- tetragonal Ag$_2$CuSiTe$_4$ (space group I-42m, #121), +3% uniaxial strain along [001]: PBEsol DOS within ~0.2 eV of E$_F$ 0.427 states/eV per atom, ΔE vs. the undeformed cell 2.462 meV per atom, uniaxial stress σ (positive in tension) 1.042 GPa
- TaRuCo (space group P63/mmc), at 9 GPa: SG4 DOS within ~0.2 eV of E$_F$ 0.640 states/eV per atom
- orthorhombic LaSrSb$_2$As$_2$ (space group Amm2, #38): PBEsol+SOC (remark: doubtful) DOS within ~0.2 eV of E$_F$ 0.358 states/eV per atom
- tetragonal MoPt$_3$Al$_2$ (space group P4/mmm, #123): PBEsol DOS within ~0.2 eV of E$_F$ 0.502 states/eV per atom, polycrystalline shear modulus in the Voigt-Reuss-Hill approximation 89.26 GPa, Hill-averaged Young's modulus 237.9 GPa, c$_{11}$ 395.8 GPa, c$_{12}$ 109.2 GPa, c$_{13}$ 200.4 GPa